First-principles data

Formula	Case	Functional	Remark	Photon energy at which the O K-edge absorption cross section first reaches 0.25 Mb [eV]	Center of gravity of the O K-edge absorption from 528 to 548 eV [eV]	Oxygen K-edge absorption peak energy (1st of 3 peaks) [eV]	Energy position of oxygen K-edge XANES peak 2 of 3 [eV]	E_peak (O K-edge absorption, peak 3 of 3) [eV]
amorphous InGaZnO4	O atom (neighbours Ga at 1.84 Å (which has 5 O), Zn at 2.05 Å (6 O), In at 2.09 Å (5 O)), defect-free, quenched sample 2, 1 eV broadening, energy scale calibrated to ZnO's measured peak	LAK with a full core hole on r2SCAN geometries	such values missed their lab check; a learned potential made the glass	531.56	538.60	534.5	540.5	542.9